Calculated properties

* Ir(hfac)(CO)2* → Ir(CF3C(O)CC(CF3)O)(CO)2* + H* on Ir(211) + 7.7 O/nm², 1.82 nm² cell, hfac: hexafluoroacetylacetonate: optB88-vdW//rev-vdW-DF2 (remark: the same calculation in rev-vdW-DF2 missed its lab check on clean surfaces' barriers; the barrier may be far too high, as the path may not begin at the reactant's lowest pose) transition-state energy relative to the adsorbed reactant 2.99 eV, saddle-point energy with respect to the gaseous reactant 1.35 eV